Calculated properties

At the MS0 level, substitutional Cd on the Zn site in ZnSnSb2 (#122) (site fraction 1/8) (remark: doubtful: it includes the strain energy of another functional's geometry) shows a substitutional energy of 0.10 eV.